Simulation summary

Formula, Space group, System, Functional, Remark, Result
Cd2Zn3Se3Te2, R3m, -0.5% biaxial strain in the (11-20) plane, Stillinger-Weber (force field), without LO-TO splitting, maximum zone-center phonon frequency (no LO-TO splitting) 314 1/cm
TiMnTe4, P-3m1, +0.75% shear strain between [11-20] and [0001], r2SCAN+rVV10, -, density of states within about 0.2 eV of the Fermi energy 0.489 states/eV per atom; spin polarization P close to the Fermi level 53.42 %; highest spin magnetic moment among all atomic sites 3.620 μB; strain energy Es 0.050 meV atom⁻¹; shear component of the stress tensor 0.083 GPa